Computed values

compound & symmetry & system & experiment & method & remark & result \\
\hline
ZnPb$_{7}$Cs$_{8}$O$_{12}$ & R3 & light: 450, lifetime: 1, gap: G0W0, bands: semilocal & - & AMSET (on r2SCAN's bands) & - & electron mobility in the cell 36.1 cm² V⁻¹ s⁻¹; hole mobility in the cell 21.1 cm² V⁻¹ s⁻¹ \\
MnSr$_{3}$O$_{4}$ & Pca2$_{1}$ & - & - & r²SCAN & - & magnetization M 0.00 Bohr magnetons per atom \\
andalusite (Al$_{2}$SiO$_{5}$) & - & - & density 3.2 g/cm³ (andalusite, approximate) & r2SCAN+rVV10 & - & calculated density 3.17 g cm⁻³; formation energy with respect to competing phases 18 meV/atom; E$_{coh}$ 6.57 eV per atom \\
Tl$_{2}$TeO$_{6}$ & Pbcn & - & - & r2SCAN+rVV10 & - & formation energy -0.98 eV per atom \\
Fe$_{2}$CoCa$_{2}$N$_{3}$ & Pccn & - & - & r²SCAN & - & volume per atom 14.3 A^3/atom \\
Co$_{2}$MnO$_{6}$H (110) & Pmn2$_{1}$ & - & - & r²SCAN & - & surface energy σ 1.28 J/m^2 \\
BeFe$_{3}$WTi & P6$_{3}$mc & double counting: fixed, bands: r2scan, kelvin: 600 & - & r2SCAN+DMFT at 600 K with a fixed double counting & - & DMFT magnetic-ion character of the band-edge states (lesser of the two edge values, 0 if there is no gap or a broad band defines it) 0.00 % \\
LiPbNdIrO6 & P21 & - & - & r²SCAN & 4f moments left out & maximum atomic magnetic moment μ$_{max}$ 0.96 μ_B; magnetic polarization J 0.00 T; energy of the lowest non-ferromagnetic order relative to the ferromagnetic state -157 meV per magnetic atom \\